formula & system & method & remark & result \\
\hline
gas-phase dissociation YH(OMe)2⁻ → Y(OMe)2⁻ + H & - & ωB97M-V//ωB97X-D3(BJ) & not checked against measurements & energy change on dissociation at 0 K 2.64 eV \\
cleavage of the Ge–Si bond by HF in water for the GeF3-SiH3 cluster model of SiGe & associative pathway, 3 additional explicit waters, etchant concentration 1 mol/L & r²SCAN-D4/SMD//B3LYP-D4 & this method missed its lab check; ωB97M-V's barriers for Ge and SiGe are far above those from measured etch rates & Δ‡G at 25 °C (greatest increase from the reactants or any preceding local minimum) 151.0 kJ mol⁻¹; lg(k/s⁻¹) per bond from Eyring theory at 25 °C and c(etchant) = 1 mol/L -13.7 \\
a-HfO2 (6.7 OH/nm²) & reaction O-H* + MoCl5 → O-MoCl4* + HCl at a full inhibitor layer of butanethiol (bound by BuSH + OH* → C4H9S* + H2O; 3.3 per nm²), cell footprint 1.19 nm², gas pressure set to 10 Pa & transition-state theory on optB88-vdW//r²SCAN+rVV10 & not checked against measurements; from a constrained structure, not a true saddle; one patch of a glass that a learned potential made; the products lie above the transition state; with estimated vibrations & log10 of the forward rate constant from the adsorbed state (s⁻¹) at 400 °C 1.1 \\
gas-phase dissociation Hf(EtCp)(NMe2)3 → Hf(NMe2)3 + EtCp & - & PBE0-D3(BJ)//ωB97X-D3(BJ) & not checked against measurements & BDE at 0 K 4.18 eV \\